crystal; space group; method; result
Ra2Mg(BO3)2; R-3m; r2SCAN; "mean Bader basin volume (Ra) 24.6 Å³; mean Bader basin volume (Mg) 4.9 Å³; mean Bader basin volume (B) 1.6 Å³; mean Bader basin volume (O) 14.7 Å³"
cesium potassium yttrium chloride (Cs₂KYCl₆); P2₁/c; r2SCAN+rVV10; "mean Bader basin volume (Cs) 40.5 Å³; mean Bader basin volume (K) 19.8 Å³; mean Bader basin volume (Y) 13.7 Å³; mean Bader basin volume (Cl) 36.8 Å³"
Nb₆FeNi intermetallic; Pm3̄; r2SCAN; "mean Bader basin volume (Nb) 16.4 Å³; mean Bader basin volume (Fe) 16.4 Å³; mean Bader basin volume (Ni) 16.7 Å³"
Zr2Ag; I4/mmm; r2SCAN; "mean Bader basin volume (Zr) 19.1 Å³; mean Bader basin volume (Ag) 24.2 Å³"
barium calcium bismuth bromide (BaCaBiBr); R3̄m; r2SCAN+rVV10; "mean Bader basin volume (Ba) 29.6 Å³; mean Bader basin volume (Ca) 17.6 Å³; mean Bader basin volume (Bi) 66.2 Å³; mean Bader basin volume (Br) 40.3 Å³"
K8HBr3Cl4; R-3m; r2SCAN+rVV10; "mean Bader basin volume (K) 22.1 Å³; mean Bader basin volume (H) 29.1 Å³; mean Bader basin volume (Br) 45.9 Å³; mean Bader basin volume (Cl) 40.0 Å³"
calcium zirconium nitride (CaZr₅N₆); C2/m; r2SCAN; "mean Bader basin volume (Ca) 10.3 Å³; mean Bader basin volume (Zr) 11.6 Å³; mean Bader basin volume (N) 13.3 Å³"
copper zinc silicide (Cu₆ZnSi); P6̄m2; r2SCAN; "mean Bader basin volume (Cu) 11.5 Å³; mean Bader basin volume (Zn) 11.4 Å³; mean Bader basin volume (Si) 13.5 Å³"
cesium rubidium indium arsenide (Cs₂RbInAs₂); Ibam; r2SCAN+rVV10; "mean Bader basin volume (Cs) 42.7 Å³; mean Bader basin volume (Rb) 28.0 Å³; mean Bader basin volume (In) 22.5 Å³; mean Bader basin volume (As) 44.0 Å³"
strontium silver indium selenide (SrAg₂InSe₄); I4̄2m; r2SCAN+rVV10; "mean Bader basin volume (Ag) 22.3 Å³; mean Bader basin volume (Sr) 19.6 Å³; mean Bader basin volume (In) 19.0 Å³; mean Bader basin volume (Se) 30.3 Å³"
zirconium nickel phosphide (Zr₅Ni₄P₄); I4/m; r2SCAN; "mean Bader basin volume (Zr) 14.6 Å³; mean Bader basin volume (Ni) 11.9 Å³; mean Bader basin volume (P) 17.9 Å³"
Nb6Ru5Ir; Cm; r2SCAN; "mean Bader basin volume (Nb) 13.2 Å³; mean Bader basin volume (Ru) 18.1 Å³; mean Bader basin volume (Ir) 20.5 Å³"
AuGeTe; Pca2₁; r2SCAN; "mean Bader basin volume (Au) 23.2 Å³; mean Bader basin volume (Ge) 18.6 Å³; mean Bader basin volume (Te) 28.8 Å³"
K2MnI2Br4; C2/m; r2SCAN+U+rVV10; "mean Bader basin volume (K) 22.5 Å³; mean Bader basin volume (Mn) 10.6 Å³; mean Bader basin volume (I) 44.4 Å³; mean Bader basin volume (Br) 36.2 Å³"
Ca₂Rh₂Al intermetallic; Immm; r2SCAN; "mean Bader basin volume (Ca) 14.1 Å³; mean Bader basin volume (Rh) 31.1 Å³; mean Bader basin volume (Al) 11.9 Å³"
Sc3Ni2Zn3; P-62m; r2SCAN; "mean Bader basin volume (Sc) 11.2 Å³; mean Bader basin volume (Ni) 19.1 Å³; mean Bader basin volume (Zn) 20.0 Å³"
FrMn2P6O18; C2/m; r2SCAN+U; "mean Bader basin volume (Fr) 45.1 Å³; mean Bader basin volume (Mn) 8.7 Å³; mean Bader basin volume (P) 2.9 Å³; mean Bader basin volume (O) 16.6 Å³"
Sr₂PdGa₃ intermetallic; Pmm2; r2SCAN; "mean Bader basin volume (Sr) 20.4 Å³; mean Bader basin volume (Pd) 29.9 Å³; mean Bader basin volume (Ga) 26.8 Å³"
YRuSn; Pnma; r2SCAN; "mean Bader basin volume (Y) 15.6 Å³; mean Bader basin volume (Ru) 24.8 Å³; mean Bader basin volume (Sn) 22.8 Å³"
magnesium rhodium iridium oxide (Mg₂RhIrO₈); Cmmm; r2SCAN; "mean Bader basin volume (Mg) 4.6 Å³; mean Bader basin volume (Rh) 10.3 Å³; mean Bader basin volume (Ir) 10.4 Å³; mean Bader basin volume (O) 12.4 Å³"
scandium iridium platinum silicide (Sc₂Ir₃PtSi₄); P4̄m2; r2SCAN; "mean Bader basin volume (Sc) 11.2 Å³; mean Bader basin volume (Ir) 25.1 Å³; mean Bader basin volume (Pt) 21.3 Å³; mean Bader basin volume (Si) 9.9 Å³"
Y₂CuAl₇ intermetallic; P4mm; r2SCAN; "mean Bader basin volume (Y) 17.0 Å³; mean Bader basin volume (Cu) 26.8 Å³; mean Bader basin volume (Al) 17.8 Å³"
Fe6AlSi; Cmmm; r2SCAN; "mean Bader basin volume (Fe) 12.3 Å³; mean Bader basin volume (Al) 7.3 Å³; mean Bader basin volume (Si) 13.8 Å³"
calcium silver silicide (Ca₂AgSi₃); Fddd; r2SCAN; "mean Bader basin volume (Ca) 14.3 Å³; mean Bader basin volume (Ag) 25.9 Å³; mean Bader basin volume (Si) 24.8 Å³"
magnesium tin antimonide (Mg₁₄SnSb); P6̄m2; r2SCAN; "mean Bader basin volume (Mg) 12.8 Å³; mean Bader basin volume (Sn) 55.1 Å³; mean Bader basin volume (Sb) 51.4 Å³"
CaFeO(AsO₄); P2₁2₁2₁; r2SCAN+U; "mean Bader basin volume (Ca) 12.4 Å³; mean Bader basin volume (Fe) 7.8 Å³; mean Bader basin volume (As) 7.6 Å³; mean Bader basin volume (O) 14.6 Å³"
rubidium magnesium neptunium sulfide (Rb₃Mg₂NpS₆); C2/m; r2SCAN+rVV10; "mean Bader basin volume (Rb) 26.2 Å³; mean Bader basin volume (Mg) 6.0 Å³; mean Bader basin volume (Np) 18.1 Å³; mean Bader basin volume (S) 31.5 Å³"
francium thallium fluoride (FrTlF₃); Fm3̄m; r2SCAN; "mean Bader basin volume (Fr) 40.8 Å³; mean Bader basin volume (Tl) 20.8 Å³; mean Bader basin volume (F) 16.7 Å³"
thallium lead mercury selenide (Tl₂PbHg₂Se₄); C2/m; r2SCAN+rVV10; "mean Bader basin volume (Tl) 31.1 Å³; mean Bader basin volume (Pb) 24.3 Å³; mean Bader basin volume (Hg) 23.7 Å³; mean Bader basin volume (Se) 31.0 Å³"
TaP₄S₄Cl₅; P1̄; r2SCAN+rVV10; "mean Bader basin volume (Ta) 11.1 Å³; mean Bader basin volume (P) 19.0 Å³; mean Bader basin volume (S) 27.3 Å³; mean Bader basin volume (Cl) 30.5 Å³"
BaCd₁₁ intermetallic; I4₁/amd; r2SCAN; "mean Bader basin volume (Ba) 29.0 Å³; mean Bader basin volume (Cd) 23.0 Å³"
Sc₄Co₂In₅ intermetallic; P2/m; r2SCAN; "mean Bader basin volume (Sc) 12.0 Å³; mean Bader basin volume (Co) 19.2 Å³; mean Bader basin volume (In) 27.6 Å³"